DFT results

r2SCAN gives the Σ41 (540)[001] symmetric tilt grain boundary in CsCl-type IrAl (remark: not checked against measurements; a lower structure may exist; may depend on the cell's size) a work of decohesion to relaxed, pristine free surfaces of 3.02 J/m2.
PBEsol on rescaled r²SCAN geometries predicts that O migration by the interstitial mechanism in NiSi [Pnma] (remark: not checked against measurements) has a migration energy Em along [010] excluding zero-point energy of 0.44 eV and a migration energy Em along [010] including r2SCAN ZPE of 0.41 eV.